First-principles data

Compound & Symmetry & Case & experiment & Theory & Remark & Magnetization M [Bohr magnetons per atom] \\
\hline
Au$_{2}$Ni$_{4}$MnMgN$_{2}$ & I4/mmm & biaxially strained by -1% in the (100) plane & - & HSE03 & not the ground state & 0.56 \\
rhombohedral HfV$_2$MoO$_6$ & R3, #146 & - & - & PBEsol & doubtful & 0.20 \\
Ca2FeO3 & Immm & on the lattice of Sr2FeO3 & - & r²SCAN+SOC & - & 0.57 \\
cubic CrMo & Fd$\bar{3}$m, #227 & on the lattice of VMo & - & SCAN & - & 0.00 \\
tetragonal KFeI$_4$ & P$\bar{4}$, #81 & - & - & LDA & - & 0.00 \\
L12 MnNi$_3$ & - & +1.6% biaxial strain in the (001) plane, other dimensions held & unstrained MnNi3 (Cu3Au type, Pm-3m): saturation moment per atom 1.1 μB (0 K, ordered) & optB88-vdW & - & 1.21 \\
SrEuCu2As2 & P-3m1 & on the lattice of SrCaCu2As2 & - & r2SCAN & - & 1.17 \\
rhombohedral BaLa$_2$Mn & R3m, #160 & - & - & optB88-vdW+SOC & - & 0.32 \\
monoclinic WV$_2$S$_2$Se$_4$ & Cm, #8 & on the lattice of WMo2S2Se4 & - & HSE06+D3(BJ) & - & 0.22 \\
cubic Ni$_3$Pb & Pm$\bar{3}$m, #221 & on the lattice of Pt3Pb & - & HSE06 & - & 0.50 \\
Pd2Fe7 & P-31m & - & - & TM & - & 2.23 \\
rhombohedral CaReF$_6$ & R$\bar{3}$, #148 & +2% biaxial strain in the (11-20) plane, other dimensions held & - & PBEsol & - & 0.38 \\